* hexagonal Ir3HfCa2 [P6_3/mmc]: PBEsol density of states within about 0.4 eV of the Fermi level 0.657 states/eV per atom
* tetragonal ZrHf2Mg [P4mm], Ca dopant on a Mg site (Ca(Mg)), 1/9 substitution: HSE12 density of states within about 0.4 eV of the Fermi level 0.679 states/eV per atom
* hexagonal AlAuNiZr [P-6m2], neutral Au-on-Al antisite defect (Au(Al)), 32-site supercell: PBEsol density of states within about 0.4 eV of the Fermi level 0.506 states/eV per atom
* Hf4C3S [R-3m], neutral H interstitial, 32-atom cell: rev-vdW-DF2 density of states within about 0.4 eV of the Fermi level 0.245 states/eV per atom
* tetragonal CrMo3Nb4 [P4/mmm]: revTPSS density of states within about 0.4 eV of the Fermi level 0.805 states/eV per atom
* epsilon-TiO, Sr dopant on a Ti site (Sr(Ti)) (6-fold site), 1/18 substitution: PBEsol density of states within about 0.4 eV of the Fermi level 0.197 states/eV per atom
* tetragonal CuSO4 [P-42c], N dopant on an O site (N(O)), 1/16 substitution: PBEsol (remark: doubtful: the cells may differ in a second way, such as a distortion that only some of them made, so their differences needn't come from the stated change) density of states within about 0.4 eV of the Fermi level 0.212 states/eV per atom, spin polarisation near the Fermi level -10.25 %
* hexagonal Ni2SrGe [P6_3/mmc]: r2SCAN density of states within about 0.4 eV of the Fermi level 0.575 states/eV per atom
* NiCu8 [I4/mmm], Li substituting for Cu (next to 10 Cu and 2 Ni), 1 in 24: PBEsol density of states within about 0.4 eV of the Fermi level 0.372 states/eV per atom
* orthorhombic Ga12FeMn [Amm2], Si dopant on a Ga site (Si(Ga)) (next to 1 Fe and 10 Ga), 1/24 substitution: r2SCAN+SOC (remark: doubtful: the cells may differ in a second way, such as a distortion that only some of them made, so their differences needn't come from the stated change) density of states within about 0.4 eV of the Fermi level 0.327 states/eV per atom
* tetragonal ZrS [P4/nmm], N dopant on a S site (N(S)), 1/16 substitution: HSE06 density of states within about 0.4 eV of the Fermi level 0.407 states/eV per atom
* CuInHfO4 [Pmc21], neutral Hf vacancy, 28-atom cell: PBEsol density of states within about 0.4 eV of the Fermi level 0.341 states/eV per atom
* tetragonal RuWTi2 [P4/mmm], Pd dopant on a Ru site (Pd(Ru)), 10% Pd-doped: r2SCAN-L density of states within about 0.4 eV of the Fermi level 0.791 states/eV per atom
* cubic Re3UO12 [Im-3m]: r2SCAN density of states within about 0.4 eV of the Fermi level 0.347 states/eV per atom
* monoclinic Nb4Ta2As3P3 [Cm], Mo dopant on a Nb site (Mo(Nb)) (site 1 of 4), 1/12 substitution: HSE06 density of states within about 0.4 eV of the Fermi level 0.203 states/eV per atom
* WC-type NbN, Mo dopant on a Nb site (Mo(Nb)), 12.5% Mo-doped: r2SCAN density of states within about 0.4 eV of the Fermi level 0.158 states/eV per atom
* trigonal Sn7Ti10 [P-31m]: optB88-vdW density of states within about 0.4 eV of the Fermi level 0.918 states/eV per atom
* hexagonal Bi2AuMg6 [P-62m], neutral Mg vacancy (V(Mg)) (10-fold site), 27-site supercell: r2SCAN density of states within about 0.4 eV of the Fermi level 0.337 states/eV per atom
* V3Cr [P4/mmm], Mn substituting for Cr, 1 in 8: MS-B86bl density of states within about 0.4 eV of the Fermi level 1.340 states/eV per atom
* HfZnGa6 [P4/mmm], neutral Ga-on-Hf antisite, 32-atom cell: HISS density of states within about 0.4 eV of the Fermi level 0.313 states/eV per atom
* tetragonal Bi3Ag4Ba2Sb [P-4m2]: PBEsol density of states within about 0.4 eV of the Fermi level 0.364 states/eV per atom
* tetragonal NbVO4 [I-4m2], S dopant on an O site (S(O)) (next to 1 Nb and 2 V), 1/20 substitution: EV93 density of states within about 0.4 eV of the Fermi level 0.426 states/eV per atom, spin polarisation near the Fermi level 88.04 %, net spin moment of the cell 9.574 μB, largest spin moment on one atom 1.790 μB
* trigonal Al4Cu5Ni [P3m1], In dopant on an Al site (In(Al)) (site 2 of 4), 8.33% In-doped: r2SCAN density of states within about 0.4 eV of the Fermi level 0.430 states/eV per atom, spin polarisation near the Fermi level -19.57 %, largest spin moment on one atom 0.460 μB
* hexagonal TiHf5N6 [P-6m2], neutral Ti-on-Hf antisite defect (Ti(Hf)) (site 1 of 3), 48-site supercell: HSE06 density of states within about 0.4 eV of the Fermi level 0.205 states/eV per atom
* monoclinic Pt2SSe2Te [Cm]: mBEEF density of states within about 0.4 eV of the Fermi level 0.180 states/eV per atom
* C14 Os2Yb, Ca dopant on an Yb site (Ca(Yb)), 1/12 substitution: PBEsol density of states within about 0.4 eV of the Fermi level 2.790 states/eV per atom
* Sc4GeTe3 [Cmmm], Br substituting for Te (site 2 of 2), 1 in 12: r2SCAN density of states within about 0.4 eV of the Fermi level 0.514 states/eV per atom
* monoclinic Pt2Ti2S3Se5 [Pm], P dopant on a S site (P(S)) (site 3 of 3), 1/6 substitution: r2SCAN+D3(BJ) density of states within about 0.4 eV of the Fermi level 0.299 states/eV per atom
* MgRuAs [Pnma], neutral N interstitial, 24-atom cell: r2SCAN density of states within about 0.4 eV of the Fermi level 0.392 states/eV per atom
* tetragonal Co2Ru10Mo3Ta [I4/mmm]: r2SCAN density of states within about 0.4 eV of the Fermi level 0.957 states/eV per atom, energy of mixing from Ta2Ru5Co and Mo2Ru5Co in the P4/mmm structure -4.711 meV/atom
* cubic Mo3V [Fm-3m], Cr dopant on a vanadium site (Cr(V)), 1/8 substitution: HISS density of states within about 0.4 eV of the Fermi level 0.389 states/eV per atom
* Nb8TaIr23 [P4/mmm]: PBEsol density of states within about 0.4 eV of the Fermi level 0.470 states/eV per atom